DFT results

We ran r2SCAN on ScTaCo (P4/nbm) (on the lattice of TaNbCo) and found that its DOS within ~0.4 eV of EF is 1.060 states/eV per atom. When rock-salt CdTe ((111) plane strained biaxially by -1.5%) is calculated with HSE06, the DOS within ~0.2 eV of EF is 0.306 states/eV per atom, the Fermi velocity averaged over the Fermi surface is 5.447 10⁵ m/s, the strain energy Es is 2.854 meV per atom and the mean in-plane stress σ∥ (positive = tensile) is -1.248 GPa. When Mo₃Fe (Pm3̄n) is calculated with PET-OMat-S (machine-learned potential) (remark: without LO-TO splitting), the ω_max(Γ) is 285 cm⁻¹. When MoS₂ (P6̄m2) ((0001) plane strained biaxially by -1.5%) is calculated with HSE06+D3, the calculated energy gap is 1.74 eV.